Calculated properties

A (001) film of CrAl2 (about 12 Å thick) was studied in GGA-PBEsol, where its cell length a equals 3.825 Å, its b lattice parameter equals 3.825 Å, its average nearest-neighbor distance equals 2.634 Å and its height difference Δz between the highest and lowest atoms equals 9.982 Å.
Within HSE06, Ge at the In position (site 1 of 3) in YSc2In3N6 (Pmm2, #25) (1 out of 6) is found to have a calculated widest band gap in the vicinity of the Fermi level of 1.495 eV and a calculated energy gap between occupied and unoccupied states of 0.000 eV.
Within r²SCAN, the (110) surface of Mg5Rh4Pd (P4/mmm) (6.6 Å film) is found to have a surface energy γ of 1.68 J/m2.
A neutral As-on-Ge antisite defect in AgGeAsO5 (C2/c, #15) (32-atom host supercell, chemical potentials taken from the elemental phases) was studied in LDA (remark: doubtful: it includes the strain energy of another functional's geometry), where its energy of formation equals 2.55 eV.
A (110)-oriented surface of CaY8 (I4/mmm, #139) (15.0 Å slab) was studied in r2SCAN+SOC, where its N(E) within ~0.2 eV of E_F equals 2.092 states/eV per atom.
SrRh2B2 (Fddd) was studied in OFR2, where its N(E) within ~0.4 eV of E_F equals 0.240 states/eV per atom.
A (11-20) film of RbCrVCl6 (about 9 Å thick, with I for the outermost Cl) was studied in GGA-PBEsol, where its average nearest-neighbor distance equals 2.473 Å, its height difference Δz between the highest and lowest atoms equals 9.977 Å and its separation between a replacement atom and the closest atom in the rest of the thin film equals 2.562 Å.
A neutral Ag-on-Pd antisite defect (site 2 of 4) in PtPd9Ag2 (P4/mmm, #123) (24-atom host supercell) was studied in r²SCAN, where its largest displacement magnitude among host-lattice atoms equals 0.023 Å.
Within GGA-PBEsol, Si at the C position in LaRu2Zn2C (P4/mmm, #123) (1 out of 4) is found to have a substitution energy E_sub of -0.23 eV.
Within HSE06, Ir at the Al position in D019 Ti3Al (1 out of 6) is found to have a calculated energy gap between occupied and unoccupied states of 0.000 eV.
Within GGA-PBEsol, a (100)-oriented surface of SmCuSb2 (P4/nmm, #129) (4.3 Å slab) is found to have a N(E) within ~0.2 eV of E_F of 2.690 states/eV per atom, a spin polarisation in the vicinity of the Fermi level of 89.34 % and a highest spin moment of any atom of 5.513 Bohr magnetons.
Within BEEF-vdW, a neutral Mo vacancy (site 3 of 4) in W11Mo5 (Pm, #6) (W-rich case, periodic cell with 32 atoms) (remark: doubtful: it includes the strain energy of another functional's geometry) is found to have an energy of formation of 3.28 eV.
Si at the Sn position (7-fold site) in Ru3Sn7 (Im-3m, #229) (1 out of 28) was studied in r2SCAN+D3(BJ)-ATM, where its substitution energy E_sub equals 0.12 eV.
A (001)-oriented surface of CoNiSi (Pnma, #62) (10.5 Å slab) was studied in GGA-PBEsol, where its average nearest-neighbor distance equals 2.268 Å, its separation of the film's two opposite outermost atomic planes equals 9.344 Å and its closest atom–atom distance equals 2.185 Å.
Sb substituting for Se (site 3 of 3) in Sr4SSe3 (P2/c) (1 in 12) was studied in DD-r2SCANH, where its calculated energy gap between occupied and unoccupied states equals 1.471 eV, its total magnetic moment per cell equals 1 Bohr magnetons and its highest spin moment of any atom equals 0.551 Bohr magnetons.
Within rev-vdW-DF2, CaRh6As4 (P-6m2, #187) is found to have a N(E) within ~0.4 eV of E_F of 0.478 states/eV per atom.